DFT results

Task: estimate the detailed balance with unit sticking on optB88-vdW//rev-vdW-DF2 result for cyclo[C(CH3)CH2CH2CH2CH] adsorbed on Ir(211) (remark: the same calculation in rev-vdW-DF2 missed its lab check on binding energies).
Answer: log10 k_des (s⁻¹) at 200 °C -5.1, log10 k_des (s⁻¹) at 300 °C -1.1 and log10 k_des (s⁻¹) at 400 °C 1.7

Q: What does detailed balance with unit sticking on optB88-vdW//rev-vdW-DF2 give for TaF4 surface species on a TaSi2(10-12) slab with silicon termination (remark: the same calculation in rev-vdW-DF2 missed its lab check on binding energies)?
A: The log10 k_des (s⁻¹) at 200 °C is -7.0, the log10 k_des (s⁻¹) at 300 °C is -2.8 and the log10 k_des (s⁻¹) at 400 °C is 0.1.

Q: What does detailed balance with unit sticking on optB88-vdW//rev-vdW-DF2 give for N2 adsorbed on Co/Si-terminated CoSi2(110) (remark: the same calculation in rev-vdW-DF2 missed its lab check on binding energies)?
A: The log10 k_des (s⁻¹) at 200 °C is 8.8, the log10 k_des (s⁻¹) at 300 °C is 9.9 and the log10 k_des (s⁻¹) at 400 °C is 10.6.

Q: What does detailed balance with unit sticking on rev-vdW-DF2 give for Al(Me-amd)(CH3)2 adsorbed on Cu(111) (Me-amd: N,N'-dimethylacetamidinate) (remark: this method missed its lab check on binding energies)?
A: The log10 k_des (s⁻¹) at 200 °C is 11.0, the log10 k_des (s⁻¹) at 300 °C is 12.6 and the log10 k_des (s⁻¹) at 400 °C is 13.7.

Q: What does detailed balance with unit sticking on rev-vdW-DF2 give for CH3Br on the silicon-terminated (021) surface of C49-phase TiSi2 (lattice parameters a < c < b) (remark: this method missed its lab check on binding energies)?
A: The log10 k_des (s⁻¹) at 200 °C is 11.6, the log10 k_des (s⁻¹) at 300 °C is 12.1 and the log10 k_des (s⁻¹) at 400 °C is 12.5.

Q: What does detailed balance with unit sticking on r2SCAN+rVV10//rev-vdW-DF2 give for cyclo[CH2CH2CH2CH2CHCH] adsorbed on Mo(111) (remark: the same calculation in rev-vdW-DF2 missed its lab check on binding energies)?
A: The log10 k_des (s⁻¹) at 200 °C is -2.7, the log10 k_des (s⁻¹) at 300 °C is 0.9 and the log10 k_des (s⁻¹) at 400 °C is 3.4.

Q: What does detailed balance with unit sticking on optB88-vdW//rev-vdW-DF2 give for WOCl3 adsorbed on Si-terminated tetragonal WSi2(112) (remark: the same calculation in rev-vdW-DF2 missed its lab check on binding energies; the surface itself rearranges; some starts fell apart, so it may be short-lived)?
A: The log10 k_des (s⁻¹) at 200 °C is -11.9, the log10 k_des (s⁻¹) at 300 °C is -6.5 and the log10 k_des (s⁻¹) at 400 °C is -2.7.

Task: estimate the detailed balance with unit sticking on optB88-vdW//rev-vdW-DF2 result for Al(C2H5)2(acac)* on Al–Ir-terminated IrAl(110) (acac: acetylacetonate) (remark: the same calculation in rev-vdW-DF2 missed its lab check on binding energies; a bond is so stretched that an adsorbate may be little more than its pieces).
Answer: log10 k_des (s⁻¹) at 200 °C 3.2, log10 k_des (s⁻¹) at 300 °C 6.6 and log10 k_des (s⁻¹) at 400 °C 8.9

Task: estimate the detailed balance with unit sticking on rev-vdW-DF2 result for adsorbed CH4 on Ru(10-11) (remark: this method missed its lab check on binding energies).
Answer: log10 k_des (s⁻¹) at 200 °C 11.5, log10 k_des (s⁻¹) at 300 °C 11.6 and log10 k_des (s⁻¹) at 400 °C 11.7

Q: What does detailed balance with unit sticking on rev-vdW-DF2 give for NO* on γ-TiAl(110) with Al termination (remark: this method missed its lab check on binding energies)?
A: The log10 k_des (s⁻¹) at 200 °C is -23.5, the log10 k_des (s⁻¹) at 300 °C is -16.4 and the log10 k_des (s⁻¹) at 400 °C is -11.5.

Q: What does detailed balance with unit sticking on RPBE//rev-vdW-DF2 give for PH3/RhSi(011) (MnP-type, Si-terminated, axes b < a < c) (remark: the same calculation in rev-vdW-DF2 missed its lab check on binding energies)?
A: The log10 k_des (s⁻¹) at 200 °C is 11.2, the log10 k_des (s⁻¹) at 300 °C is 12.0 and the log10 k_des (s⁻¹) at 400 °C is 12.5.

Task: estimate the detailed balance with unit sticking on optB88-vdW//rev-vdW-DF2 result for adsorbed CH3CN on Co(0001) (remark: the same calculation in rev-vdW-DF2 missed its lab check on binding energies).
Answer: log10 k_des (s⁻¹) at 200 °C -0.2, log10 k_des (s⁻¹) at 300 °C 2.8 and log10 k_des (s⁻¹) at 400 °C 4.8

Q: What does detailed balance with unit sticking on r2SCAN+rVV10//rev-vdW-DF2 give for CH3CCH adsorbed on NiAl(110) exposing both Al and Ni atoms (remark: the same calculation in rev-vdW-DF2 missed its lab check on binding energies)?
A: The log10 k_des (s⁻¹) at 200 °C is -6.5, the log10 k_des (s⁻¹) at 300 °C is -2.4 and the log10 k_des (s⁻¹) at 400 °C is 0.5.

Task: estimate the detailed balance with unit sticking on rev-vdW-DF2 result for SiF3N(CH3)2 adsorbed on Si-terminated Mo3Si(110) (remark: this method missed its lab check on binding energies).
Answer: log10 k_des (s⁻¹) at 200 °C 11.6, log10 k_des (s⁻¹) at 300 °C 12.5 and log10 k_des (s⁻¹) at 400 °C 13.1

Q: What does detailed balance with unit sticking on rev-vdW-DF2 give for SiCl2I2 adsorbed on CoSi(100) exposing both Co and Si atoms (remark: this method missed its lab check on binding energies; an adsorbed state has a lower form, perhaps behind a barrier)?
A: The log10 k_des (s⁻¹) at 200 °C is 2.6, the log10 k_des (s⁻¹) at 300 °C is 5.1 and the log10 k_des (s⁻¹) at 400 °C is 6.8.

Task: estimate the detailed balance with unit sticking on rev-vdW-DF2 result for adsorbed CH3C(CH2)CH3 on Rh(111) (remark: this method missed its lab check on binding energies).
Answer: log10 k_des (s⁻¹) at 200 °C 3.6, log10 k_des (s⁻¹) at 300 °C 5.9 and log10 k_des (s⁻¹) at 400 °C 7.6

Task: estimate the detailed balance with unit sticking on optB88-vdW//rev-vdW-DF2 result for adsorbed SiI3N(CH3)2 on the Mo–Si-terminated t-MoSi2(110) surface (t = tetragonal) (remark: the same calculation in rev-vdW-DF2 missed its lab check on binding energies).
Answer: log10 k_des (s⁻¹) at 200 °C -12.1, log10 k_des (s⁻¹) at 300 °C -6.9 and log10 k_des (s⁻¹) at 400 °C -3.2

Task: estimate the detailed balance with unit sticking on r2SCAN+rVV10//rev-vdW-DF2 result for RuCl2(CO)3 adsorbed on Ru/Si-terminated CsCl-type RuSi(110) (remark: the same calculation in rev-vdW-DF2 missed its lab check on binding energies).
Answer: log10 k_des (s⁻¹) at 200 °C -17.0, log10 k_des (s⁻¹) at 300 °C -10.8 and log10 k_des (s⁻¹) at 400 °C -6.6

Task: estimate the detailed balance with unit sticking on r2SCAN+rVV10//rev-vdW-DF2 result for NH3 adsorbed on Si-terminated ZrSi2(021) (axes c < a < b) (remark: the same calculation in rev-vdW-DF2 missed its lab check on binding energies).
Answer: log10 k_des (s⁻¹) at 200 °C 6.0, log10 k_des (s⁻¹) at 300 °C 7.6 and log10 k_des (s⁻¹) at 400 °C 8.8

Task: estimate the detailed balance with unit sticking on rev-vdW-DF2 result for Al(CH3CH(CH2)CH3)3 adsorbed on Al-terminated θ-CuAl2(001) (remark: this method missed its lab check on binding energies; some starts fell apart, so it may be short-lived).
Answer: log10 k_des (s⁻¹) at 200 °C 5.2, log10 k_des (s⁻¹) at 300 °C 7.5 and log10 k_des (s⁻¹) at 400 °C 9.1

Q: What does detailed balance with unit sticking on rev-vdW-DF2 give for CH3F surface species on a NbSi2(10-12) slab with silicon termination (remark: this method missed its lab check on binding energies)?
A: The log10 k_des (s⁻¹) at 200 °C is 12.9, the log10 k_des (s⁻¹) at 300 °C is 13.2 and the log10 k_des (s⁻¹) at 400 °C is 13.3.

Q: What does detailed balance with unit sticking on r2SCAN+rVV10//rev-vdW-DF2 give for CH3CH2CH3 adsorbed on RhAl(110) exposing both Al and Rh atoms (remark: the same calculation in rev-vdW-DF2 missed its lab check on binding energies)?
A: The log10 k_des (s⁻¹) at 200 °C is 10.7, the log10 k_des (s⁻¹) at 300 °C is 11.5 and the log10 k_des (s⁻¹) at 400 °C is 11.9.

Q: What does detailed balance with unit sticking on rev-vdW-DF2 give for AlF surface species on an Al3Ti(110) slab with aluminum termination (remark: this method missed its lab check on binding energies)?
A: The log10 k_des (s⁻¹) at 200 °C is -3.6, the log10 k_des (s⁻¹) at 300 °C is -0.4 and the log10 k_des (s⁻¹) at 400 °C is 1.9.

Task: estimate the detailed balance with unit sticking on rev-vdW-DF2 result for SiH2I2 adsorbed on Si-terminated IrSi(011) (axes b < a < c) (remark: this method missed its lab check on binding energies; some starts fell apart, so it may be short-lived).
Answer: log10 k_des (s⁻¹) at 200 °C 9.2, log10 k_des (s⁻¹) at 300 °C 10.4 and log10 k_des (s⁻¹) at 400 °C 11.3

Q: What does detailed balance with unit sticking on r2SCAN+rVV10//rev-vdW-DF2 give for Co(Me-amd)2 adsorbed on Al/Co-terminated CoAl(110) (Me-amd: N,N'-dimethylacetamidinate) (remark: the same calculation in rev-vdW-DF2 missed its lab check on binding energies; may be bound too weakly, as this method favours another spin; the slab's lower magnetic state isn't used)?
A: The log10 k_des (s⁻¹) at 200 °C is -16.3, the log10 k_des (s⁻¹) at 300 °C is -9.2 and the log10 k_des (s⁻¹) at 400 °C is -4.3.

Q: What does detailed balance with unit sticking on rev-vdW-DF2 give for SiCl3I adsorbed on δ-Ni2Si(100) (b < a < c setting) with Ni termination (remark: this method missed its lab check on binding energies)?
A: The log10 k_des (s⁻¹) at 200 °C is 3.8, the log10 k_des (s⁻¹) at 300 °C is 6.0 and the log10 k_des (s⁻¹) at 400 °C is 7.6.

Q: What does detailed balance with unit sticking on rev-vdW-DF2 give for N2 adsorbed on (10-11)-oriented ε-TaN terminated by nitrogen atoms (remark: this method missed its lab check on binding energies)?
A: The log10 k_des (s⁻¹) at 200 °C is -2.1, the log10 k_des (s⁻¹) at 300 °C is 1.2 and the log10 k_des (s⁻¹) at 400 °C is 3.4.

Task: estimate the detailed balance with unit sticking on r2SCAN+rVV10//rev-vdW-DF2 result for Al(N(CH3)2)2(CH3) adsorbed on Al-terminated Al3Ta(110) (remark: the same calculation in rev-vdW-DF2 missed its lab check on binding energies).
Answer: log10 k_des (s⁻¹) at 200 °C -11.5, log10 k_des (s⁻¹) at 300 °C -5.9 and log10 k_des (s⁻¹) at 400 °C -2.0